First-principles data

bulk AlN (P63mc) in which carbon occupies 2.78% of the aluminum positions (impurity density 1.3×10²¹ cm⁻³), neutral dopant superlattice, lattice fixed at the undoped r2SCAN value, C_s site, without SOC / r2SCAN (remark: not checked against measurements) / magnetic moment per dopant: 1 μB / magnetic moment on C: 0.46 μB / magnetic moment on C's neighbors: 0.02 μB
MgZnO2 in space group Pmc2₁ doped to 1.3×10²¹ cm⁻³ with Ce on the Zn sublattice (6.25% of sites), non-SOC calculation, ordered alloy host at its undoped r2SCAN lattice constants, periodic neutral impurity array / TASK on r2SCAN geometries (remark: not checked against measurements) / magnetic moment per dopant: 1.03 μB / magnetic moment on Ce: 0.97 μB / magnetic moment on Ce's neighbors: -0.05 μB